Within HSE06, K5InBr6 (C2/m) is found to have a calculated least direct gap of 4.30 eV and a calculated band gap with spin-orbit coupling of 4.26 eV.
Y2Pd4AlSn (P-3m1) was studied in r2SCAN, where its formation energy equals -0.9 eV/atom.
Y₆Si₂AsS₃ (No. 12) was studied in r2SCAN, where its interband ε2 (0.5 eV) equals 1.4, its interband ε2 (0.75 eV) equals 3.2, its interband ε2 (1 eV) equals 6.6, its interband ε2 (1.25 eV) equals 8.9, its interband ε2 (1.5 eV) equals 10 and its interband ε2 (2 eV) equals 8.8.
Within r2SCAN, NaPd₃Si₂ (No. 44) is found to have an absorption of a small sphere in water (400 to 700 nm) of 21 μm²/μm³ and an absorption of a small sphere in water (700 to 1350 nm) of 5.8 μm²/μm³.
Ni₇Pt₂Cu (No. 2) was studied in r2SCAN, where its shear modulus equals 88.5 GPa, its Young's modulus equals 232 GPa, its Poisson ratio equals 0.31, its density equals 12.2 g/cm³, its hydrostatic bulk modulus equals 201 GPa and its universal anisotropy index equals 0.86.
Within r2SCAN, Hf₄C₂SbAs (No. 187) is found to have a volume of 17 Å³/atom.
Within r2SCAN, Ti₄Au₂CN (No. 164) is found to have a mean interband ε2 from 800 to 2500 nm of 48.
C₁₂H₁₀CuN₂O₆ (No. 9) was studied in r2SCAN+rVV10, where its hole mass (along b) equals 1.3 m_e and its hole mass (along a) equals 1.8 m_e.
Within r2SCAN+rVV10, Sr₃In₂As₄ (No. 58) is found to have a distance to the next valence band of 0.00 eV.
Within r2SCAN, MnCo₂AuN (No. 123) is found to have a permittivity at 633 nm (ε1) of 5.9 and a permittivity at 633 nm (ε2) of 20.
Within r2SCAN, Ti₂WB₆ (No. 191) is found to have an interband ε2 (0.5 eV) of 62, an interband ε2 (0.75 eV) of 48, an interband ε2 (1 eV) of 35, an interband ε2 (1.25 eV) of 28, an interband ε2 (1.5 eV) of 20 and an interband ε2 (2 eV) of 17.
Ag₂Zr₃OF₁₂ (No. 166) was studied in r2SCAN, where its formation energy equals -3.4 eV/atom.
MgCu₅ (No. 65) was studied in r2SCAN, where its mean Bader charge (Mg) equals 1.58 e and its mean Bader charge (Cu) equals -0.32 e.
Within r2SCAN, Ag2Zn2Ga5 (P-1) is found to have an interband ε2 (3 eV) of 13 and an interband ε2 (5 eV) of 2.9.
C₂₀H₁₅N₃O₂ (No. 2) was studied in r2SCAN+rVV10, where its formation energy equals -0.1 eV/atom.
Within r2SCAN, YbCr₂Al₂₀ (No. 227) is found to have a permittivity at 633 nm (ε1) of -14 and a permittivity at 633 nm (ε2) of 34.